{"formula": "Ir(111), with a quarter layer of O in fcc hollows (2×2)", "case": "surface Ir atom (bonded to 9 Ir, and to F of the adsorbate; 1.2 Å below the adsorbate-free surface's top heavy atom; one of 2 alike) beside intact adsorbed TaF5, coverage 0.98 per nm²", "xc": "r2SCAN ΔSCF on r2SCAN+rVV10 geometries", "remark": "its lab check passed, but had no case like this; a bond of the surface opens", "Ir 4f7/2 core-level binding energy (CLBE, Fermi-level reference, aligned to one measured peak) [eV]": 60.55, "Ir 4f7/2 relative binding energy (substrate line set to zero) [eV]": -0.26, "initial-state component of the Ir 4f7/2 binding energy shift with respect to the substrate line [eV]": -0.26, "Ir 4f7/2 final-state shift vs. the substrate line [eV]": 0.00}